First-principles data

the gas-phase dissociative ionization e⁻ + TaH2F3 → TaHF3⁺ + H + 2 e⁻ / B2GP-PLYP-D3(BJ)//ωB97X-D3(BJ) (remark: not checked against measurements) / thermochemical threshold energy at 0 K 10.39 eV
gaseous SnF3, name: tin trifluoride / binary-encounter-Bethe (BEB) theory on Hartree-Fock orbitals with an ωB97M-V threshold (remark: not checked against measurements) / total electron-impact ionization cross section at 12 eV 0.0383 Å² / total electron-impact ionization cross section at 15 eV 0.188 Å² / total electron-impact ionization cross section at 20 eV 0.806 Å² / total electron-impact ionization cross section at 30 eV 2.64 Å² / total electron-impact ionization cross section at 50 eV 4.55 Å² / total electron-impact ionization cross section at 70 eV 5.35 Å²
Cl⁻ + Ti(SiH3)Cl2⁺ (rearranged) ion-pair channel of gas-phase Ti(SiH3)Cl3 under electron impact / B2GP-PLYP-D3(BJ)//ωB97X-D3(BJ) (remark: not checked against measurements) / thermochemical threshold energy at 0 K 8.67 eV
N(CH3)2 loss from AlH(N(CH3)2)* to give AlH* + N(CH3)2* on molybdenum (110) / rev-vdW-DF2 (remark: the barrier may be far too high, as the path may not begin at the reactant's lowest pose) / Al-N distance in the transition state (breaking bond) 2.17 Å / magnitude of the transition state's imaginary frequency (rigid slab) 113 cm-1 / net Bader charge on the adsorbate in the transition state -0.08 e / zero-point correction to the forward barrier -0.02 eV
Si(111) covered with adsorbed hydrogen, reaction SnCl4(g) + H* → SnCl3* + HCl(g) (exchange with a surface group; the two bonds swap partners) at a surface Si atom, 1.15 nm² surface cell / transition-state theory on RPBE//r²SCAN+rVV10 (remark: not checked against measurements; other bonds change too) / log10 of the rate of crossing the barrier in s⁻¹ (from the gas at 1 Torr, per free site, 400 °C) -16.6 / log10 of the rate of crossing the barrier in s⁻¹ (from the gas at 1 Torr, per free site, 600 °C) -12.3 / log10 of the rate of crossing the barrier in s⁻¹ (from the gas at 1 Torr, per free site, 800 °C) -9.5 / log10 of the rate of crossing the barrier in s⁻¹ (from the gas at 1 Torr, per free site, 1000 °C) -7.6
dissociative electron attachment to gas-phase AsI yielding I⁻ and As / r²SCAN-D4//ωB97X-D3(BJ) (remark: not checked against measurements) / thermochemical threshold energy at 0 K -0.75 eV
YGe3 (Cmcm, no. 63), geometry optimized at the r²SCAN level, axis convention c < a < b / PBEsol / product ρλ of resistivity and mean free path (constant mean free path, along a) 12.9 ×10⁻¹⁶ Ω m² / product ρλ of resistivity and mean free path (constant mean free path, along b) 37.5 ×10⁻¹⁶ Ω m² / product ρλ of resistivity and mean free path (constant mean free path, along c) 11.8 ×10⁻¹⁶ Ω m² / product ρλ of resistivity and mean free path (constant mean free path, from the conductivity's mean over directions) 15.9 ×10⁻¹⁶ Ω m²
isolated neutral V–Au atom pair, Φ = V/VC, with VC the bare-nucleus Coulomb repulsion, lowest electronic state found / scalar-relativistic r²SCAN (remark: not checked against measurements) / screening function (0.7 Å apart) 0.0195 / screening function (0.8 Å apart) 0.0129 / screening function (0.9 Å apart) 0.00868
hexagonal GaN, Br_N, defects of charge +2 at 1×10²⁰ cm⁻³, no scattering by free electrons or holes, mean over crystal directions / PBEsol (partly with r²SCAN force constants) + T-matrix and Boltzmann transport (remark: the same calculation in r2SCAN missed its lab check on dopants that give free carriers) / lattice thermal conductivity at 300 K (with only the defect's mass change) 155 W/(m K)
vapor-phase reaction of NiCl2(TMEDA) with Si2H6 to form NiHCl(TMEDA) and SiH3SiH2Cl, tmeda: tetramethylethylenediamine / ωB97M-V//ωB97X-D3(BJ) / Eckart tunneling factor at the highest transition state (100 °C) 1 / Eckart tunneling factor at the highest transition state (200 °C) 1 / Eckart tunneling factor at the highest transition state (300 °C) 1 / Eckart tunneling factor at the highest transition state (400 °C) 1
regular O atom (as a self-trapping site) near the interface of amorphous HfO2 on amorphous SiO2, distance to interface 1 = 0.3 Å, in a-HfO2, nearest neighbors 1 × Hf, 1 × Si / r2SCAN (remark: one site in one model; shallow levels aren't counted) / stable charge across the gap of amorphous HfO2 0.00 e
Ag adatom on free-standing single-layer hexagonal BN with a four-atom vacancy (one N plus its three nearest neighbours) whose 6 rim atoms are singly H-terminated, at the first-order saddle point of the penetration path / r²SCAN+rVV10 / deformation energy of the sheet 0.60 eV
amorphous HfO2 with 6.7 OH per nm², (cyclopentadienyl)tris(dimethylamido)hafnium adsorbed on a full inhibitor layer of hexanethiol (bound by HexSH + OH* → C6H13S* + H2O; 4.2 per nm²), 1.19 nm² cell / rev-vdW-DF2//r²SCAN+rVV10 (remark: not checked against measurements; one patch of a glass that a learned potential made) / molecular adsorption energy (negative if bound) -0.64 eV
TiAlN2 (I41/amd, no. 141), Pt_i migration, ordered alloy / r2SCAN / Bader charge of Pt (in the lowest state) -0.71 e / magnetic moment of Pt (in the lowest state) 0.0 μB / relaxation volume (in the lowest state) 29.0 Å³ / shortest Pt-N distance (in the lowest state) 1.95 Å / shortest Pt-Al distance (in the lowest state) 2.19 Å / shortest Pt-Ti distance (in the lowest state) 2.42 Å
4H-SiC (P63mc, no. 186), In_Si, hexagonal Si site, spin moment 1 μB in charge state 0 and 0 μB in charge state -1 / HSE06 (remark: such energies were too low in their lab check) / vertical emission energy if radiative (electron capture at charge 0) 2.44 eV / vertical photoionization energy (electron release from charge -1) 2.98 eV / vertical emission energy if radiative (hole capture at charge -1) 0.16 eV / vertical photoionization energy (hole release from charge 0) 0.70 eV
thermal ALD of TiSi2 on Si-terminated C54-TiSi2(111) from TiCl4, then SiH4, doses: 10 Pa for 2 s then 100 Pa for 10 s, with 5 s purges / a mean-field microkinetic model on rev-vdW-DF2 (worse than guessing on published processes) (remark: this model missed its lab check; some by-products' volatility is assumed; saturation is unsure, as dense layers rebuild the surface; rests on which adsorbates are assumed to crowd each other) / lowest temperature of the ALD window (scanned from 50 to 400 °C) 250 °C / highest temperature of the ALD window (scanned from 50 to 400 °C) 400 °C